{"formula": "zinc at the Σ9 (114)[1-10] symmetric tilt grain boundary in bcc molybdenum", "case": "one solute atom per 0.84 nm²", "xc": "r2SCAN", "remark": "only its sign was checked against measurements", "ΔW_sep per solute atom (Rice-Wang), solute at the most stable site of either fracture surface, negative for embrittlement [eV]": -1.08, "segregation-induced change in ideal work of fracture per unit area, solute at its most stable site on either fracture surface [J/m²]": -0.21}
{"formula": "P at the Σ5 (210)[001] symmetric tilt grain boundary in fcc Cu", "case": "one solute atom per 0.86 nm²", "xc": "RPBE", "remark": "only its sign in r2SCAN was checked against measurements", "ΔW_sep per solute atom (Rice-Wang), solute at the most stable site of either fracture surface, negative for embrittlement [eV]": -0.52}